First-principles data

When beta′-gadolinium molybdate is calculated with r2SCAN meta-GGA, the shear modulus is 29 GPa and the Young's modulus is 71 GPa.
When BiGa$_{2}$Te in I4$_{1}$/amd is calculated with r2SCAN+rVV10, the shear modulus is 26 GPa and the Young's modulus is 67 GPa.
We ran r2SCAN+rVV10 on GaZnAgTe$_{3}$ in I-42d and found that its shear modulus is 20 GPa and its Young's modulus is 53 GPa.
When Sr3Bi2O in Cmcm is calculated with r2SCAN meta-GGA, the shear modulus is 22 GPa and the Young's modulus is 56 GPa.
When YZr3N4 in Pm-3m is calculated with r2SCAN+rVV10, the shear modulus is 164 GPa and the Young's modulus is 402 GPa.
When InLa$_{2}$O$_{2}$ in I4/mmm is calculated with r2SCAN+rVV10, the shear modulus is 33 GPa and the Young's modulus is 83 GPa.
When orthorhombic Dy₃InSe₂ in Immm is calculated with r2SCAN+rVV10, the shear modulus is 44 GPa and the Young's modulus is 109 GPa.
When Nb5ZnSb2 in I4/mcm is calculated with r2SCAN meta-GGA, the shear modulus is 85 GPa and the Young's modulus is 219 GPa.
When BiLuS$_{3}$ in Pnma is calculated with r2SCAN meta-GGA, the shear modulus is 26 GPa and the Young's modulus is 64 GPa.
When Ag2HgSiTeSe3 in P1 is calculated with r2SCAN+rVV10, the shear modulus is 13 GPa and the Young's modulus is 36 GPa.
When Fe5Zn3 in Cmmm is calculated with r2SCAN meta-GGA, the shear modulus is 51 GPa and the Young's modulus is 137 GPa.
When Cu2GeS3 in Imm2 is calculated with r2SCAN meta-GGA, the shear modulus is 36 GPa and the Young's modulus is 94 GPa.